Calculated properties

Sr2ScZrO6 in C2/m
functional: r²SCAN+D3(BJ)
DOS near EF (about ±0.4 eV): 0.861 states/eV per atom

Ir4VLa2Si3 in P-4m2, tetragonal, Ge_Si center (5-fold site), 1/9 substitution
functional: HISS
DOS near EF (about ±0.4 eV): 0.360 states/eV per atom
spin polarization near the Fermi level: -8.79 %
largest local magnetic moment (spin contribution): 1.829 Bohr magnetons

MoWTa2S8 in P3m1, trigonal, neutral S_W center, supercell size: 48 atoms
functional: r²SCAN+D3(BJ)
DOS near EF (about ±0.4 eV): 0.399 states/eV per atom

BaCaMg in I4mm, neutral Ba vacancy, 27-atom cell
functional: DFT-PBEsol
DOS near EF (about ±0.4 eV): 1.109 states/eV per atom

Cs4O5At in I4, tetragonal, neutral V_O center (site 2 of 2), supercell size: 30 atoms
functional: DFT-HSE06
remark: doubtful: the average over energy may be far from the value at the Fermi level itself, and can even change the other way
DOS near EF (about ±0.4 eV): 0.187 states/eV per atom

Cr2SrBa2O8 in R3m, rhombohedral, neutral V_Ba center (6-fold site), supercell size: 26 atoms
functional: r²SCAN-L
DOS near EF (about ±0.4 eV): 0.322 states/eV per atom
spin polarization near the Fermi level: 69.34 %
net spin magnetisation per cell: 2 Bohr magnetons
largest local magnetic moment (spin contribution): 0.876 Bohr magnetons

δ-Pd2Al3 in P-3m1, Li substituting for Pd, 1 in 18
functional: DFT-r2SCAN
DOS near EF (about ±0.4 eV): 0.229 states/eV per atom

RhPt4Cu7 in P-3m1, Ag substituting for Pt (site 1 of 2), 6.25% Ag
functional: DFT-HSE06
DOS near EF (about ±0.4 eV): 0.381 states/eV per atom

SnRh2RuSc4 in R-3m, rhombohedral, neutral V_Sc center (11-fold site), supercell size: 32 atoms
functional: DFT-r2SCAN
DOS near EF (about ±0.4 eV): 0.516 states/eV per atom

γ-molybdenum monocarbide in P-6m2, hexagonal, Ca_Mo center, 1/18 substitution
functional: DFT (LDA)
DOS near EF (about ±0.4 eV): 0.383 states/eV per atom

AlNi2O4 in I4_1/amd, tetragonal, Zn_Al center, 1/4 substitution
functional: DFT-r2SCAN
DOS near EF (about ±0.4 eV): 0.385 states/eV per atom
spin polarization near the Fermi level: 96.32 %
net spin magnetisation per cell: 11 Bohr magnetons
largest local magnetic moment (spin contribution): 1.306 Bohr magnetons

Co4Ru3Ge2Si2 in P3m1, trigonal, Pt_Ru center (7-fold site), 1/9 substitution
functional: DFT-r2SCAN
DOS near EF (about ±0.4 eV): 0.705 states/eV per atom
spin polarization near the Fermi level: -24.51 %
largest local magnetic moment (spin contribution): 2.035 Bohr magnetons

Pd12AgSn3 in P4/mmm, Pb substituting for Sn (site 1 of 2), 1 in 6
functional: DFT-PBEsol
DOS near EF (about ±0.4 eV): 0.699 states/eV per atom

Bi2Hf4SbP in P-3m1, trigonal
functional: DFT-HSE06
DOS near EF (about ±0.4 eV): 0.239 states/eV per atom

FeZnSnO4 in Imma, neutral Fe-on-Sn antisite, 28-atom cell
functional: DFT-PBEsol
DOS near EF (about ±0.4 eV): 0.318 states/eV per atom
spin polarization near the Fermi level: -89.59 %
net spin magnetisation per cell: 22.02 Bohr magnetons
largest local magnetic moment (spin contribution): 3.691 Bohr magnetons

BiCu3Ba2O6 in P4/mmm, tetragonal
functional: DFT-r2SCAN
DOS near EF (about ±0.4 eV): 0.411 states/eV per atom

α-diplatinum silicide, Sb_Pt center, 25% Sb doping
functional: DFT-PBEsol
DOS near EF (about ±0.4 eV): 0.417 states/eV per atom

L12 SnPt3, W_Sn center, 1/8 substitution
functional: mBEEF
DOS near EF (about ±0.4 eV): 0.456 states/eV per atom

IrMo3 in Pm-3n, cubic
functional: DFT-r2SCAN
DOS near EF (about ±0.4 eV): 1.057 states/eV per atom

BiSc2Ba3O9 in P-3m1, trigonal
functional: r²SCAN+SOC
DOS near EF (about ±0.4 eV): 0.596 states/eV per atom

Ba2AgB2O6 in C2/m, neutral Ag vacancy, 66-atom cell
functional: DFT-r2SCAN
DOS near EF (about ±0.4 eV): 0.107 states/eV per atom

NiCoB2 in C2/m, monoclinic
functional: rVV10
DOS near EF (about ±0.4 eV): 0.452 states/eV per atom

Rh2Ba3O7 in I4/mmm, tetragonal, neutral V_Ba center (12-fold site), supercell size: 24 atoms
functional: DFT-HSE06
DOS near EF (about ±0.4 eV): 0.110 states/eV per atom
spin polarization near the Fermi level: -82.33 %
net spin magnetisation per cell: 6.008 Bohr magnetons
largest local magnetic moment (spin contribution): 0.747 Bohr magnetons

SnGe11 in Pm, monoclinic
functional: optB88-vdW
DOS near EF (about ±0.4 eV): 0.070 states/eV per atom